Calculated properties

Na4H3Cl in R-3m by r2SCAN => hole mass (in the ab plane) 2.6 m_e, hole mass (along c) 19 m_e